Calculated properties

an isolated neutral Sr–Te atom pair (head-on approach along the lowest potential curve found, at the stated c.m. energy) was studied in scalar-relativistic PBE0 (remark: not checked against measurements), where its minimum internuclear distance at a collision energy of 1000 eV equals 0.699 Å and its minimum internuclear distance at a collision energy of 3000 eV equals 0.4914 Å.

An O atom (neighbours Zn at 1.94 Å (which has 4 O), Zn at 1.97 Å (4 O), Zn at 2.00 Å (4 O), In at 2.21 Å (4 O); 2.72 Å from the defect) at an O vacancy (charge +1; the missing O was bonded to 2 In and 2 Zn; nearest metals In at 1.8 Å, Zn at 2.3 Å, In at 2.6 Å, Zn at 3.2 Å and Zn at 3.3 Å) in amorphous In-Zn oxide (In:Zn = 1:3) was studied in LAK on r2SCAN geometries (remark: not checked against measurements; a learned potential made the glass; it may ionize in a larger cell; this form is never the stable one in HSE06), where its ¹⁷O isotropic hyperfine coupling constant equals -61.5 MHz, its ¹⁷O hyperfine coupling Axx (smallest-magnitude principal value) equals -50.4 MHz, its ¹⁷O hyperfine tensor eigenvalue of second-largest magnitude equals -50.8 MHz and its oxygen-17 principal hyperfine parameter A of largest magnitude equals -83.4 MHz.

Within PW6B95-D3(BJ) on a saddle from the learned potential OrbMol-v2, Br + Si₂H₆ → HBr + SiH₃SiH₂ (abstraction, gas phase) (remark: not checked against measurements; DFT didn't confirm this saddle) is found to have an electronic energy of the doublet transition state relative to the separated reactants of -17.1 kJ mol⁻¹.

Within transition-state theory on rev-vdW-DF2//r2SCAN+rVV10, CF3C2H4SH adsorbed on clean Cu(111) (0.88 nm² slab cell, gas phase at 10 Pa) (remark: this method missed its lab check on desorption) is found to have a log10 of the equilibrium fractional coverage by the intact molecule at 250 °C, ignoring reactions of -6.9.

An O atom (bonded to 1 Ga and 2 Zn; 2.43 Å from the defect) at interstitial H (charge +1; as a hydroxyl; nearest metals Ga at 2.6 Å, In at 2.8 Å, Ga at 2.9 Å, Zn at 3.0 Å and Zn at 3.4 Å) in low-density amorphous InGaZnO₄ (4.75 g/cm³) was studied in r²SCAN (remark: such values missed their lab check; a learned potential made the glass), where its ¹⁷O C_Q equals 3.63 MHz and its η (EFG) equals 0.46.

Within optB88-vdW//r2SCAN+rVV10, the reaction APTES → C9H22NO3Si* + H* (by N-H scission; APTES = (3-aminopropyl)triethoxysilane) on amorphous Al₂O₃ surface bearing 7.2 OH groups per nm² (in-plane cell area 1.11 nm²) (remark: r2SCAN+rVV10 missed its lab check on barriers; crowded by its periodic images; one patch of a glass that a learned potential made; the slab has a lower form) is found to have a reaction barrier from the adsorbed state of 1.52 eV and an ETS − E(separated reactants) of -0.97 eV.

An O atom (bonded to 1 Ga and 3 Zn; 3.85 Å from the defect) at interstitial H (charge -1; as a hydroxyl; nearest metals Zn at 2.5 Å, Zn at 2.5 Å, Zn at 2.6 Å, Zn at 2.6 Å and Zn at 3.1 Å) in a-Ga-Zn-O (cation ratio Ga:Zn = 1:5) was studied in HSE06 on r2SCAN geometries (remark: such values missed their lab check; a learned potential made the glass; metals trap two of the electrons, and in HSE06 such forms are almost never as stable as charge +1; includes a lasting rearrangement of the glass), where its ¹⁷O C_Q equals 3.87 MHz.

the gas-phase reaction ZrEt4 + H2S → ZrEt3(SH) + C2H6 was studied in PBE0-D3(BJ), where its absolute value of the TS imaginary frequency equals 356 cm-1, its breaking S-H bond length in the transition state equals 1.468 Å, its breaking Zr-C bond length in the transition state equals 2.359 Å, its forming C-H bond length in the transition state equals 1.705 Å and its forming Zr-S bond length in the transition state equals 2.882 Å.

Within ωB97M-V without VV10//ωB97X-D3(BJ), gaseous AuCl(PH3) (name: chloro(phosphine)gold) is found to have a μ of 7.55 D.

Within r2SCAN+rVV10, zinc blende GaN co-doped with 33.3% Mg and 16.7% Ta on the cation sites (fully relaxed Ga₂₄Mg₁₆Ta₈N₄₈ supercell, one special quasi-random structure) is found to have a mean net Bader charge of Ga of 1.62 e, a mean net Bader charge of Ta of 2.45 e, a mean net Bader charge of Mg of 1.69 e and a mean net Bader charge of N of -1.78 e.

Within r²SCAN, hexagonal TaSi₂ [P6₂22] (remark: not checked against measurements) is found to have a bulk ballistic conductance per unit area along [10-10] at 300 K of 0.355 ×10¹⁵ S/m².

Within TASK on r2SCAN geometries, InP:Be (F-43m, N_Be = 7.3×10²⁰ cm⁻³, 3.7% of In sites) (non-SOC calculation, ordered array of charge-neutral dopants, undoped r2SCAN+rVV10 cell parameters) (remark: the same calculation in HSE06 missed its lab check) is found to have a calculated doping-induced change in the separation of the host-like conduction and valence band edges of 0.008 eV.

Within HSE06-D3(BJ)//r2SCAN+rVV10, the reaction La(hfac)2* + F* + Hhfac(g) → La(hfac)3* + HF(g) at a top La atom (originally bonded to 9 F) on LaF₃(0001) facet (1.33 nm² slab cell) (remark: not checked against measurements; a state may be metastable; crowded by its periodic images) is found to have a ligand-uptake reaction energy of 0.72 eV.

Within optB88-vdW//rev-vdW-DF2, SiH₄* dissociation to SiH₃* + H* on O/Ru(0001) with 7.9 O atoms/nm² (slab cell with a surface area of 1.02 nm²) (remark: the same calculation in rev-vdW-DF2 missed its lab check on clean surfaces' barriers; it may split as it lands; the top lies below the separated reactants or products) is found to have an activation energy (Ea) relative to the adsorbed reactant state of -0.02 eV.

calcium- and silicon-codoped wurtzite GaN, with 16.7% and 16.7% of cation sites occupied, respectively ((0001) film, +2% biaxial strain, one Ga₃₂Ca₈Si₈N₄₈ SQS, single-domain) was studied in r²SCAN (remark: not checked against measurements), where its elastic stiffness coefficient c11 (Voigt notation) equals 245 GPa, its elastic stiffness coefficient c12 (Voigt notation) equals 95 GPa, its elastic stiffness coefficient c13 (Voigt notation) equals 90 GPa, its elastic stiffness coefficient c33 (Voigt notation) equals 260 GPa and its elastic stiffness coefficient c44 (Voigt notation) equals 82 GPa.

The model's 4 Ta atoms bonded to five N in the electrode in a stack of TaN(001)/a-HfO₂/TaN(001) MIM structure was studied in PBEsol on r2SCAN geometries (remark: atoms' shifts narrowly missed their lab check; one small model of the interface), where its mean initial-state Ta 4f BE shift vs. the mean BE inside the electrode equals -0.44 eV, its minimum initial-state Ta 4f core-level shift relative to the mean line inside the electrode equals -0.52 eV and its max. initial-state Ta 4f BE shift vs. the mean BE inside the electrode equals -0.34 eV.

Within PBEsol (partly with r2SCAN force constants) + T-matrix and Boltzmann transport, substitutional C on the In site in zinc-blende InP ([defect] = 1×10²⁰ cm⁻³, q = +1, ignoring scattering from mobile carriers) (remark: the same calculation in r2SCAN missed its lab check on dopants that give free carriers; the defect's scattering is probably a little low) is found to have an average inverse phonon lifetime due to defects at 0.5 THz of 0.077 ns⁻¹, an average inverse phonon lifetime due to defects at 1 THz of 2.1 ns⁻¹, an average inverse phonon lifetime due to defects at 1.5 THz of 25 ns⁻¹, an average inverse phonon lifetime due to defects at 2 THz of 65 ns⁻¹ and an average inverse phonon lifetime due to defects at 3 THz of 300 ns⁻¹.

Within r2SCAN-D4//ωB97X-D3(BJ), the gas-phase dissociative ionization e⁻ + SiMe2(NMe2) → SiMe2⁺ + NMe2 + 2 e⁻ (remark: not checked against measurements) is found to have an Eth (thermochemical, 0 K) of 10.46 eV.

Within r2SCAN+rVV10, a free-standing (011) slab of polar orthorhombic (Pca21) ZrO₂ with 8 cation layers (polar axis along c, each face with 3 extra O in peroxide form per 38 Å² surface cell) (remark: not checked against measurements) is found to have a d_7,8 (cation layers numbered from the P+ surface) of 1.663 Å.

atomic O adsorbed on amorphous SiO2 with 4.1 Si-CH3 per nm² (coverage 0.69 per nm², reacted: CH3O (with CH3 from the surface, on Si)) was studied in ωB97M-V//r2SCAN+rVV10 (remark: not checked against measurements; one small patch, and a learned potential made the glass; other products may be lower), where its reactive adsorption energy from the gas (negative if exothermic) equals -5.37 eV.

The reaction Hf(C2H5)* + F* + C2H6(g) → Hf(C2H5)2* + HF(g) at a top Hf atom (originally bonded to 6 F) on HfF₄ in amorphous form (1.39 nm² slab cell) was studied in ωB97M-V//r2SCAN+rVV10 (remark: not checked against measurements; one site of one small amorphous model), where its ligand-uptake reaction energy equals 2.31 eV.

a free-standing (100) slab of tetragonal (P42/nmc) Hf₀.₅Zr₀.₅O₂ with 8 cation layers (indexing basis (a, b, c) = (3.6, 3.6, 5.2) Å, interleaved Hf and Zr planes, ε∥ = -1.5% (biaxial), both faces bare) was studied in r2SCAN+rVV10 (remark: not checked against measurements; the film left that phase as it relaxed, and what it became depends on the search), where its cation layer 1–2 spacing (surface layer = 1, avg. of both sides) equals 1.216 Å, its cation layer 2–3 spacing (surface layer = 1, avg. of both sides) equals 2.462 Å, its cation layer 3–4 spacing (surface layer = 1, avg. of both sides) equals 1.370 Å and its cation layer 4–5 spacing (surface layer = 1, avg. of both sides) equals 2.346 Å.

An O atom (bonded to 1 Al at 1.86 Å and 2 Hf at 2.02 to 2.14 Å; bonded to the added Al; 2.1 Å into the amorphous HfO2 from the electrode's outer plane) at Al on Ti's site (0.3 Å outside the electrode's outer plane) in a stack of TiN(001)/a-HfO₂/TiN(001) MIM structure was studied in r2SCAN ΔSCF (remark: atoms' shifts narrowly missed their lab check; one small model of the interface; the stack has a lower, rebuilt form; the oxide's binding energies are probably too high), where its O 1s XPS peak position in binding energy (EF = 0, calibrated to one measured peak) equals 531.12 eV.

splitting of chemisorbed CH₂CNH into adsorbed CH₂CN and a hydrogen adatom on Al-terminated RuAl(100) was studied in RPBE//rev-vdW-DF2, where its activation energy (Ea) relative to the adsorbed reactant state equals 1.66 eV and its TS energy vs. gas-phase reactant equals -0.11 eV.